First-principles data

We ran r2SCAN+rVV10 on BaSrBe2Cl8 (R-3) and found that its mean Bader charge (Ba) is 1.68 e, its mean Bader charge (Sr) is 1.66 e, its mean Bader charge (Be) is 1.72 e and its mean Bader charge (Cl) is -0.85 e.

When CaY2Al (P4/mmm) is calculated with r2SCAN meta-GGA, the mean Bader charge (Ca) is 1.05 e, the mean Bader charge (Y) is 0.45 e and the mean Bader charge (Al) is -1.95 e.

We ran r2SCAN+rVV10 on C19H16N2O (P-1, No. 2) and found that its mean Bader charge (C) is 0.15 e, its mean Bader charge (H) is 0.06 e, its mean Bader charge (O) is -1.22 e and its mean Bader charge (N) is -1.27 e.

When V4WRu3 (Pmmm, No. 47) is calculated with r2SCAN meta-GGA, the mean Bader charge (V) is 1.02 e, the mean Bader charge (W) is -0.64 e and the mean Bader charge (Ru) is -1.15 e.